Calculated properties

According to DFT-PBEsol, Pb2ZrTiO6 (P4mm) (-0.75% uniaxial strain along [100]) (remark: doubtful) has a mean electron effective mass of 0.83 m_e. According to DFT-PBEsol, lead strontium hafnium oxide (PbSrHf2O6) (P-6m2, no. 187) (in the unit cell of PbSrPt2O6) (remark: doubtful) has a mean electron effective mass of 0.44 m_e. At the vdW-DF-cx level, ordered MgSn0.5Si0.5N2 (I-4, no. 82) (biaxial ε∥ = -3%, (001) plane) shows a mean electron effective mass of 0.27 m_e. According to optB86b-vdW, ZrSiC2 (Cm, no. 8) (under an applied pressure of 3 GPa) (remark: doubtful: the gap is so narrow that the bands may be inverted) has a mean electron effective mass of 1.76 m_e. According to AM05, zirconium tin sulfide (ZrSn3S8) (R-3m, no. 166) has a mean electron effective mass of 0.46 m_e. At the TASK level, lead magnesium selenide (PbMgSe2) (P3m1, no. 156) (in the unit cell of PbCdSe2) shows a mean electron effective mass of 0.56 m_e. According to SCAN, CHfSiO6 (P1, no. 1) (+3% biaxial strain in (100), no Poisson relaxation) has a mean electron effective mass of 1.94 m_e. At the DFT (LDA) level, Ga2Al2P3Sb (Pm) shows a mean electron effective mass of 0.25 m_e. At the DFT-PBE level, NaLaW2O8 (sodium lanthanum tungstate) (I-4, no. 82) (+3% [001] uniaxial strain) shows a mean electron effective mass of 1.78 m_e. According to PW91, ordered Mg1.5Cd0.5NI (Cmm2, no. 35) has a mean electron effective mass of 0.27 m_e. At the DFT (LDA) level, AlB2N3 (Cm) shows a mean electron effective mass of 1.32 m_e. At the DFT-PBEsol level, Ba2AlTaO6 (barium aluminum tantalate) (P4/mmm, no. 123) (biaxial ε∥ = +2%, (100) plane) (remark: doubtful) shows a mean electron effective mass of 0.42 m_e. At the LAK level, ordered AlP0.75Sb0.25 (Cm, no. 8) (remark: doubtful) shows a mean electron effective mass of 0.36 m_e. According to DFT (r2SCAN), Ba3ZrSn2O9 (Cmmm) has a mean electron effective mass of 0.33 m_e. At the DFT-PBEsol level, ordered Hf0.5Zr0.25Ti0.25S2 (I-4, no. 82) (remark: doubtful) shows a mean electron effective mass of 0.41 m_e. At the DFT-PBE level, SnSi5C6 (Cm, no. 8) (+0.75% [001] uniaxial strain) shows a mean electron effective mass of 0.40 m_e. According to DFT-PBE, ordered BaZr0.5Ti0.5O3 (Fm-3m, no. 225) (under an applied pressure of 5 GPa) has a mean electron effective mass of 0.62 m_e. According to LAK, lead tin titanium oxide (Pb3SnTi2O9) (Cm, no. 8) (remark: doubtful) has a mean electron effective mass of 1.52 m_e. At the RPBE level, hafnium zirconium tin oxide (Hf2ZrSnO8) (Pmm2, no. 25) shows a mean electron effective mass of 0.46 m_e. According to DFT-PBE, Sc2Ge2Te5 (P-3m1, no. 164) has a mean electron effective mass of 0.49 m_e. At the rVV10 level, Al3B5N6P2 (P3m1) (remark: doubtful: the gap is so narrow that the bands may be inverted) shows a mean electron effective mass of 0.07 m_e. According to DFT (LDA), a 2D sheet of BiCl3 (bismuth chloride) (uniaxially strained in-plane by +0.8%, normal to a shortest lattice vector) has a mean electron effective mass of 0.68 m_e. At the DFT-PBE level, Sr2Ta2O7 (strontium pyrotantalate) (Fd-3m, no. 227) shows a mean electron effective mass of 0.75 m_e. According to r2SCAN+rVV10, KLaBiTaO6 (P4mm, no. 99) has a mean electron effective mass of 0.48 m_e.